Computed values

DFT (r2SCAN) gives BaWTeO5F2 (space group P2_1/c, monoclinic) (at 300 K) a κ_lat of 1.1 W/m-K, an isotopically pure lattice thermal conductivity of 1.1 W/m-K, a lattice thermal conductivity of a polycrystal with 100 nm grains of 0.99 W/m-K, a thermal diffusivity due to phonons of 0.50 mm²/s, a heat capacity at constant volume (Cv) of 2.15 MJ/(m³ K) and a heat-capacity-weighted phonon–phonon linewidth in per cent of frequency of 4.1.
DFT (r2SCAN) gives Ba3Sc2H2O5 (space group I4/mmm, tetragonal) (at 300 K) a κ_lat of 6.3 W/m-K, an isotopically pure lattice thermal conductivity of 6.3 W/m-K, a lattice thermal conductivity of a polycrystal with 100 nm grains of 3.7 W/m-K, a thermal diffusivity due to phonons of 3.2 mm²/s, a heat capacity at constant volume (Cv) of 1.99 MJ/(m³ K) and a heat-capacity-weighted phonon–phonon linewidth in per cent of frequency of 2.3.